Simulation summary

ωB97M-V//r²SCAN+rVV10 run on Br2 adsorbed on amorphous Al2O3 with 7.2 OH per nm², coverage 0.90 per nm², intact (remark: not checked against measurements; one small patch, and a learned potential made the glass; the surface is metastable, as it has a lower form; a bond of the surface opens) finished: Ead (negative values indicate attraction to the surface) = -0.76 eV
RPBE-D3//r²SCAN+rVV10 run on W(NtBu)2(NMe2)2 adsorbed on amorphous HfO2 with 6.7 OH per nm², coverage 0.42 per nm², intact (remark: not checked against measurements; one small patch, and a learned potential made the glass; at best metastable, as a reacted form is lower in r2SCAN+rVV10) finished: Ead (negative values indicate attraction to the surface) = -1.39 eV
ωB97M-V//r²SCAN+rVV10 run on HCHO adsorbed on Si(100)-(2×1), with one Cl on each dimer atom, coverage 0.85 per nm², intact (remark: not checked against measurements; at best metastable, as a reacted form is lower in r2SCAN+rVV10) finished: Ead (negative values indicate attraction to the surface) = -0.17 eV
RPBE-D3//r²SCAN+rVV10 run on dicobalt hexacarbonyl tert-butylacetylene adsorbed on α-quartz SiO2(0001) with 9.7 geminal silanols per nm², coverage 0.70 per nm², intact (remark: the same calculation in r2SCAN+rVV10 missed its lab check) finished: Ead (negative values indicate attraction to the surface) = -0.67 eV